Simulation summary

Ti7Ru4Os5Sb4 [R3m] by r²SCAN -> calculated density 11.14 g/cm3, energy above the convex hull of competing phases 46 meV atom⁻¹, cohesive energy 6.06 eV atom⁻¹
monoclinic ZrNbS3 [No. 8] by r2SCAN+rVV10 -> total magnetic moment per atom 0.00 μB/atom